Simulation summary

Task: estimate the DD-RSH-CAM result for Ca3Al3Ge2NbO14 (P321, #150) (cell parameters taken from Ca3Al3Si2NbO14).
Answer: computed minimum vertical band gap 7.517 eV

Q: What does HSE06 give for Ba4Sr3MgGe4 (Pm, #6) (+0.75% (001) biaxial strain)?
A: The computed minimum vertical band gap is 0.527 eV, the E_strain is 0.522 meV atom⁻¹ and the average in-plane stress (tensile positive) is 0.358 GPa.

Task: estimate the r2SCAN result for C14H4S12 (P-1, #2) (-2% (001) biaxial strain).
Answer: computed minimum vertical band gap 1.209 eV

Task: estimate the DD-r²SCANH result for Cd2Al2Se3Te2 (P-3m1, #164).
Answer: computed minimum vertical band gap 2.094 eV

Q: What does GW (G₀W₀@r²SCAN) give for C14H24Pb2 (C2/m, #12)?
A: The computed minimum vertical band gap is 6.854 eV.

Task: estimate the r²SCAN+D3(BJ) result for C2H7N3S2 (P-1) (at 1 GPa).
Answer: computed minimum vertical band gap 1.618 eV

Q: What does DD-r²SCANH give for dolomite CaMgC2O6 (+0.8% [11-20] uniaxial strain)?
A: The computed minimum vertical band gap is 10.29 eV.

Task: estimate the rVV10 result for C14H8N2Se3 (Pca21, #29) (pressure: 2 GPa).
Answer: computed minimum vertical band gap 1.143 eV

Q: What does revTPSS give for SiZrGe2O8 (P-42m, #111)?
A: The computed minimum vertical band gap is 2.280 eV.

Q: What does HSE06+D3(BJ) give for C7H5Br2NO2 (P-1, #2) (+1% [010] uniaxial strain)?
A: The computed minimum vertical band gap is 3.765 eV and the hole effective mass (harmonic mean over directions) is 2.503 m_e.

Q: What does Hartree-Fock give for ICl3 (P-1) (at 0.5 GPa)?
A: The computed minimum vertical band gap is 9.746 eV.

Q: What does GW (G₀W₀@HSE06) give for Na2Pt4SeS5 (Cm, #8)?
A: The computed minimum vertical band gap is 2.197 eV.